Computed values

HfSb (No. 63) by PET-OMat-S (machine-learned potential) => relative total energy (P63/mmc phase taken as zero) -109.1 meV/atom